Computed values

[r2SCAN+rVV10] Ba3Fe2BiO9 [#164], neutral Bi on the Fe site, 30-atom cell: density of electronic states g(E) within roughly 0.4 eV on either side of the Fermi level = 0.076 states/eV per atom, spin polarization near the Fermi level = 10.76 %, total spin magnetic moment of the cell = 13.01 Bohr magnetons, largest on-site spin moment = 3.915 Bohr magnetons